Simulation summary

Q: What does r2SCAN give for intermetallic La₃Cu₄Zn₇ (C2/m)?
A: The electrons per atom (filled shells, La 5d) is 2.9, the band centre from the Fermi level (filled shells, La 5d) is -2.28 eV, the electrons per atom (filled shells, La 4f) is 0.2, the band centre from the Fermi level (filled shells, La 4f) is -1.55 eV, the electrons per atom (filled shells, Cu 3d) is 9.7 and the band centre from the Fermi level (filled shells, Cu 3d) is -3.14 eV.

Task: estimate the r²SCAN+rVV10 result for barium gold fluoride (BaAu₂F₁₂) (P1).
Answer: electrons per atom (filled shells, Ba 5p) 6.0, band centre from the valence band top (filled shells, Ba 5p) -9.53 eV, electrons per atom (filled shells, Au 5d) 7.9, band centre from the valence band top (filled shells, Au 5d) -5.22 eV, electrons per atom (filled shells, F 2p) 5.5 and band centre from the valence band top (filled shells, F 2p) -2.33 eV